{"formula": "α-cristobalite SiO2(101) with a single-silanol density of 4.9 nm⁻²", "case": "band of the O-C stretch of CH3 bonded to O (mixed with the skeletal bend at Si bonded to C and three O; 2 modes per cell) at the reacting site after the step O-H* + Si(nPr)(OMe)3 → O-Si(nPr)(OMe)2* + MeOH, A_cell = 1.6 nm²", "xc": "rev-vdW-DF2", "remark": "not checked against measurements; the product may have lower forms", "infrared intensity per cell for polarization perpendicular to the surface [km/mol]": 220}
{"formula": "(0001) face of beta-Si3N4 carrying 6.0 NH2 sites and 6.0 NH sites per nm²", "case": "band of the bend of NH bonded to two Si (the lower in wavenumber of 2 such; 2 modes per cell) at the reacting site before the step N-H* + MoCl5 → N-MoCl4* + HCl, A_cell = 1.5 nm²", "xc": "rev-vdW-DF2", "remark": "not checked against measurements", "infrared intensity per cell for polarization perpendicular to the surface [km/mol]": 1.8}
{"formula": "2×1-reconstructed (100) face of silicon with one hydrogen atom chemisorbed on every dimer atom", "case": "band of the rock of CH3 bonded to N (mixed with the rock of CH3 bonded to C; the higher in wavenumber of 2 such; one mode per cell) at the reacting site after the step Si-H* + Hf(NEtMe)4 → Si-NEtMe* + HfH(NEtMe)3, A_cell = 1.2 nm²", "xc": "r2SCAN+rVV10", "remark": "not checked against measurements; this method's intensities are noisy on Si and Ge, and weak ones by twofold or more; the product may have lower forms", "infrared intensity per cell for polarization perpendicular to the surface [km/mol]": 4.4}
{"formula": "amorphous HfO2 with 6.7 F per nm²", "case": "band of the Hf-F stretch of F bonded to Hf (mixed with the antisymmetric Hf-O stretch of O bonded to three Hf; one mode per cell), 1.2 nm² cell", "xc": "r2SCAN+rVV10", "remark": "not checked against measurements; one small patch, and a learned potential made the glass", "infrared intensity per cell for polarization perpendicular to the surface [km/mol]": 150}